| Formula | Symmetry | Case | Method | Result |
|---|---|---|---|---|
| cubic intermetallic La3Au3Bi4 | #220 | - | r²SCAN | net magnetic moment μ 0.0 Bohr magnetons per atom |
| epsilon-TaN | #189 | oxygen dissolved at low concentration | r²SCAN | heat of solution of oxygen on the nitrogen sublattice -2.97 eV; solution energy of O on the N site at saturation 1.21 eV; volume change per O atom substituting for N 0.7 Å³ |
| Ru3Rh13 | Amm2 | - | r²SCAN | G 176 GPa; Young modulus 441 GPa |
| La2TiO5 | Pnma | (210) surface | HSE06, as a correction to r2SCAN | HSE06 electron affinity 1.48 eV; HSE06 ionization potential of the most stable surface 6.68 eV |
| LiTa3O8 | P21/c | - | HSE06 | computed Eg (direct) 5.33 eV; computed band gap with SOC 5.23 eV; ρ 8.18 g/cc; formation energy ΔEcp relative to the most competing phases -6 meV/atom |
| orthorhombic InSbSe(001) surface | #62 | - | r2SCAN+rVV10 | depth of the valence band maximum below the vacuum level in semilocal DFT 5.66 eV; CBM depth below vacuum (semi-local functional) 4.78 eV |
| monoclinic YP3O9 | #9 | - | r²SCAN | computed Eg (direct) 6.54 eV |
| monoclinic lead tungsten oxide Pb2WO5 | #12 | - | r2SCAN+rVV10 | heat of formation -1.9 eV per atom |
| tetragonal Ga3BN20O56 | #82 | - | HSE06+D3 | heat of formation -0.4 eV per atom |
| trigonal Sn2Sb2Se4S | #164 | - | HSE06+D3 | net magnetic moment μ 0.0 Bohr magnetons per atom |
| Sc3Pt5 | P-62m | - | r²SCAN | G 27 GPa; Young modulus 76 GPa |
| Cu3NbTe2S2 | Cmm2 | - | HSE06+D3 | average volume per atom 22 Å3/atom |